First-principles data

Task: estimate the LAK ΔSCF on r2SCAN geometries result for an O atom (neighbours Ga at 1.83 Å (which has 4 O), Zn at 1.87 Å (4 O), Zn at 2.05 Å (5 O), Zn at 2.24 Å (5 O); 3.67 Å from the defect) at an O vacancy holding one H (charge -1; as H on metal; the missing O was bonded to 2 In and 1 Zn; nearest metals In at 2.0 Å, In at 2.1 Å, Zn at 2.4 Å, Ga at 2.8 Å and Ga at 2.9 Å) in glassy InGaZnO₄ (remark: not checked against measurements; a learned potential made the glass; metals trap two of the electrons, and in HSE06 such forms are almost never as stable as charge +1; without the cell's charged background, about 0.2 eV higher per unit of positive charge).
Answer: O 1s binding energy relative to the average for oxygen in the defect-free film -0.24 eV